We ran r2SCAN on LiBO2 (space group P21/c) and found that its electron m* at 4° relative to the c axis is 0.43 m0, its electron mass parallel to the b-axis is 0.68 m0 and its me* at 4° from the (100) plane normal is 1.1 m0.

When Zn₅AgY₆ (space group Cmmm, #65) is calculated with r2SCAN, the nearest-neighbour Y–Zn distance is 3.07 Å and the nearest-neighbour Y–Ag distance is 3.11 Å.

We ran r2SCAN on GaZn₂Au₂Y (space group P-3m1, #164) and found that its free-carrier plasma energy without interband screening is 5.87 eV, its minimum Drude plasma frequency over polarization directions is 5.64 eV, its lowest-energy plasmon is 12.65 eV, its Q_LSP (−ε′/ε″) at 633 nm is 0.64, its fraction of incident sunlight absorbed by an opaque specimen is 27 % and its VLT (10 nm film) is 21 %.

We ran r2SCAN on VMgCuO₄ (space group Cmcm, #63) and found that its elastic modulus c11 is 219 GPa, its elastic modulus c12 is 75.6 GPa, its elastic modulus c13 is 68.7 GPa, its elastic modulus c22 is 215 GPa, its elastic modulus c23 is 120 GPa and its elastic modulus c33 is 213 GPa.